Computed values

When an As-on-Si substitution (As_Si) in 4H-SiC in P6₃mc, #186 (4H polytype, quasicubic silicon site, +1 charge state) is calculated with PBEsol, the As self-force constant along the softest principal axis is 27.5 eV/Å², the on-site IFC of As (intermediate axis) is 27.9 eV/Å² and the As self-force constant along the stiffest principal axis is 27.9 eV/Å².
We ran optB88-vdW//r²SCAN+rVV10 on the reaction Ru(PhEt)(Et-chd) → Ru(PhEt)* + Et-chd* (Ru(PhEt)(Et-chd) = (1-ethyl-1,4-cyclohexadiene)(ethylbenzene)ruthenium) at a full inhibitor layer of butanethiol (bound by BuSH → C4H9S* + ½ H2; 5.7 per nm²), less one molecule per cell, on bare Ru(0001) (1.57 nm² cell) (remark: not checked against measurements; from a constrained structure, not a true saddle) and found that its transition-state energy relative to the separated reactants is 4.34 eV, its activation energy Ea referenced to the adsorbed state is 5.40 eV and its change in transition-state energy on inhibition, inhibited minus uninhibited, most favourable site on each surface is 6.15 eV.
We ran r²SCAN+rVV10 on an antiparallel-stacked HfS₂ bilayer in the AbC AcB configuration (biaxially strained by +4%, stacking written from the bottom layer up, anion sites capitalized) (remark: not checked against measurements) and found that its spacing of the atomic planes bounding the van der Waals gap is 3.096 Å, its potential step (top vacuum minus bottom vacuum) is -4.6 mV, its rigid-layer shear mode frequency is 13.6 cm-1, its rigid-layer breathing mode frequency is 30.1 cm-1, its ΔV (electrostatic potential averaged over atomic sites, top layer − bottom layer) is -8.2 mV and its transferred electron density Δn (bottom layer → top layer) is 0.01 ×10¹² cm⁻².
When the reaction chd* → cyclo[CH2CHCHCHCHCH]* + H* on Al-terminated Al3Ti(110) (chd: 1,3-cyclohexadiene) is calculated with harmonic transition-state theory on rev-vdW-DF2 (remark: this method missed its lab check on barriers), the log10(kf/s⁻¹) at 200 °C is 5.1, the log10(kf/s⁻¹) at 300 °C is 6.5, the log10(kf/s⁻¹) at 400 °C is 7.5, the log10 of the backward rate constant in site⁻¹ s⁻¹ at 300 °C and unit coverages is 6.9 and the log10 of the reactive sticking coefficient at 300 °C is -3.7.
We ran DD-PBE0 on HSE06 geometries on a P-on-O substitution (P_O) in α-quartz SiO₂ in P3₂21, #154 (+1 charge state, S = 1, near-C1 symmetry) (remark: the ground state is unsure) and found that its sum of O atomic spin populations is 0.31 electrons, its sum of P atomic spin populations is 1.58 electrons and its sum of Si atomic spin populations is 0.10 electrons.
We ran HSE06-D3(BJ)//r²SCAN+rVV10 on the ligand transfer F* + SiCl4 → Cl* + SiFCl3, which hands Cl to a top Ga atom (originally bonded to 3 F and 2 O; already with 1 Cl in place of as many F) on fluorinated β-Ga2O3(010), with 11.6 F per nm² (1.37 nm² cell) (remark: not checked against measurements; the surface is metastable, as it has a lower form) and found that its reactant adsorption energy before reaction (negative means binding) is -0.64 eV, its reaction energy from the separated reactants to the separated products is -0.60 eV, its energy of the adsorbed products relative to the separated reactants, before desorption is -1.20 eV and its energy change on desorption of the gaseous product is 0.59 eV.
When a Zn atom (bonded to 4 O at 1.96 to 2.04 Å) in amorphous In-Zn oxide (In:Zn = 1:5) (defect-free, quenched sample 1) is calculated with HSE06 on r²SCAN geometries (remark: such values missed their lab check; a learned potential made the glass), the nuclear quadrupole coupling constant C_Q of ⁶⁷Zn is 25.6 MHz.
When the band of the rock of SiH2 bonded to Ge and Si (mixed with the rock of SiH3 bonded to Si; one mode per cell) at the reacting site after the step Si2H6(g) → Si2H5* + H* (at neighbouring atoms of two dimers in one row (bare Ge and bare Ge)) on adsorbate-free Ge(001)-(2x1) (computational cell 2.6 nm² in area) is calculated with r²SCAN+rVV10 (remark: the product may have lower forms), the contrib. of named motion to band is 63 %.